perovskite LaAlO3, (111) film at 0% biaxial strain, space group C2/c / r²SCAN+rVV10 (remark: not checked against measurements; its symmetry isn't settled) / mean lanthanum–ligand distance 2.650 Å / smallest nearest-neighbor distance around La 2.500 Å / effective coordination number (ECN) of lanthanum 11.4 / maximum deviation of lanthanum from its ideal crystallographic position 0.00 Å / mean aluminum–ligand distance 1.897 Å / smallest nearest-neighbor distance around Al 1.896 Å